DFT results

[RPBE//rev-vdW-DF2] adsorbed SiCl3 on Si-terminated Mo3Si(110) carrying 11.8 pre-adsorbed O per nm², surface cell area 1.35 nm² (remark: the same calculation in rev-vdW-DF2 missed its lab check on clean surfaces; the surface itself rearranges; the layer has a lower arrangement that the search missed): formation energy (gas-phase references: HCl, SiH4, H2) = -1.70 eV
[rev-vdW-DF2] Ir(MeCp) adsorbed on Ir(100) (remark: this method missed its lab check): formation energy, ΔE_form, using solid Ir, CH4 gas and H2 gas as references = 4.22 eV
[RPBE//rev-vdW-DF2] CHCHCHCHCH adsorbed on the Pt(111) surface (remark: the same calculation in rev-vdW-DF2 missed its lab check): formation energy ΔE_f with respect to gaseous CH4 and H2 = 6.38 eV
[HSE06 hybrid DFT] O-vacancy defect close to the HfO2-on-GaAs(001) interface (GaAs termination: Ga), 0.4 Å into the amorphous HfO2 from interface 2, the lower cation-terminated (001) face of GaAs against HfO2, at a site bonded to 2 Ga + 1 Hf, Fermi level at the VBM of GaAs, against O2 molecules (remark: one site in one model; not checked against measurements): formation energy, charge state +1 = 4.19 eV, formation energy, charge state 0 = 3.97 eV, formation energy, charge state -1 = 5.75 eV, formation energy, charge state -2 = 7.36 eV